DFT results

formula & case & method & remark & result \\
\hline
clean tungsten (110) surface & reaction MoOF4 → MoOF4* (between the inhibitors) at a full inhibitor layer of butanethiol (bound by BuSH → C4H9S* + ½ H2; 6.1 per nm²), less one molecule per cell,, 1.48 nm² cell, gas at 10 Pa & transition-state theory on optB88-vdW//r2SCAN+rVV10 & not checked against measurements; from a constrained structure, not a true saddle; the adsorbed precursor is ionized, so this holds only at about one per cell; the reference layer relaxed to a lower form; the top may be a constrained point on the way into the layer; with estimated vibrations & log₁₀ of the net reaction rate per surface site (s⁻¹) at 250 °C, side reactions ignored 4.2; log₁₀ of the net reaction rate per surface site (s⁻¹) at 400 °C, side reactions ignored 4.1; log₁₀ of the net reaction rate per surface site (s⁻¹) at 550 °C, side reactions ignored 1.5 \\
β-Si3N4(0001) with 6.0 OH and 6.0 NH per nm², carrying the product of O-H* + Mo(PhEt)2 → O-Mo(PhEt)(PhEt·H)* & reaction Mo(PhEt)(PhEt·H)* + H2 → MoH(PhEt)* + PhEt·H2, 1.50 nm² cell, gas at 10 Pa & transition-state theory on optB88-vdW//r2SCAN+rVV10 & not checked against measurements; a higher saddle may lie on the way; a lower path may exist; the reference surface relaxed to a lower form; the slab has a lower form; the surface rearranged as it relaxed; with estimated vibrations & log₁₀ of the net reaction rate per surface site (s⁻¹) at 150 °C, side reactions ignored -8.2; log₁₀ of the net reaction rate per surface site (s⁻¹) at 250 °C, side reactions ignored -6.0; log₁₀ of the net reaction rate per surface site (s⁻¹) at 350 °C, side reactions ignored -4.5; log₁₀ of the net reaction rate per surface site (s⁻¹) at 450 °C, side reactions ignored -3.5 \\